Compound  Symmetry  System  Method  Remark  Result
klockmannite CuSe  P63/mmc  r2SCAN structure  HSE06 + Boltzmann transport with a constant mean free path  the same calculation in r2SCAN missed its lab check; so anisotropic that a polycrystal's value can lie far from the mean  ordinary weak-field Hall coefficient at 295 K (negative if electron-like) (field along a) 4.79 ×10⁻¹⁰ m³/C; ordinary weak-field Hall coefficient at 295 K (negative if electron-like) (field along c) 7.82 ×10⁻¹⁰ m³/C; ordinary weak-field Hall coefficient at 295 K (negative if electron-like) (averaged over directions) 5.80 ×10⁻¹⁰ m³/C
WAlB MAB phase  -  r2SCAN structure, axes c < a < b  PBEsol + Boltzmann transport with a constant relaxation time  the same calculation in r2SCAN missed its lab check on Hall coefficients for a constant mean free path; a component's sign depends on the scattering that is assumed; so anisotropic that a polycrystal's value can lie far from the mean  ordinary weak-field Hall coefficient at 295 K (negative if electron-like) (field along a) -8.91 ×10⁻¹⁰ m³/C; ordinary weak-field Hall coefficient at 295 K (negative if electron-like) (field along b) -2.71 ×10⁻¹⁰ m³/C; ordinary weak-field Hall coefficient at 295 K (negative if electron-like) (field along c) -6.47 ×10⁻¹⁰ m³/C; ordinary weak-field Hall coefficient at 295 K (negative if electron-like) (averaged over directions) -6.03 ×10⁻¹⁰ m³/C